{"compound": "gas-phase dissociation PhCF3 → Ph + CF3", "system": "parent molecule: trifluoromethylbenzene", "method": "PBE0-D3(BJ)//ωB97X-D3(BJ)", "remark": "not checked against measurements", "bond dissociation energy (BDE) at 0 K [eV]": 4.53}
{"compound": "gas-phase dissociation Ta(OMe)2 → Ta(OMe) + OCH3", "method": "r2SCAN-D4//ωB97X-D3(BJ)", "remark": "not checked against measurements; a ground state's spin is unsure", "bond dissociation energy (BDE) at 0 K [eV]": 5.54}
{"compound": "gas-phase dissociation ZnCl(NMe2) → ZnCl + NMe2", "method": "B2GP-PLYP-D3(BJ)//ωB97X-D3(BJ)", "remark": "not checked against measurements", "bond dissociation energy (BDE) at 0 K [eV]": 2.85}
{"compound": "gas-phase dissociation Si(OH)2(OEt)2 → Si(OH)2(OEt) + OEt", "method": "PBE0-D3(BJ)//ωB97X-D3(BJ)", "remark": "not checked against measurements; a structure keeps a stray imaginary mode", "bond dissociation energy (BDE) at 0 K [eV]": 4.98}
{"compound": "gas-phase dissociation ZnMe(NEtMe) → Zn(NEtMe) + CH3", "method": "PBE0-D3(BJ)//ωB97X-D3(BJ)", "remark": "not checked against measurements", "bond dissociation energy (BDE) at 0 K [eV]": 3.17}
{"compound": "the gas-phase dissociation SiEt(NMe2)3 → SiEt(NMe2)2 + NMe2", "method": "PBE0-D3(BJ)//ωB97X-D3(BJ)", "remark": "not checked against measurements", "bond dissociation energy (BDE) at 0 K [eV]": 3.93}
{"compound": "gas-phase dissociation GaH3(PMe3) → GaH3 + PMe3", "method": "B2GP-PLYP-D3(BJ)//ωB97X-D3(BJ)", "remark": "not checked against measurements", "bond dissociation energy (BDE) at 0 K [eV]": 1.07}
{"compound": "removal of NCO from gaseous As(NCO)3 to leave As(NCO)2", "method": "PBE0-D3(BJ)//ωB97X-D3(BJ)", "remark": "not checked against measurements", "bond dissociation energy (BDE) at 0 K [eV]": 3.24}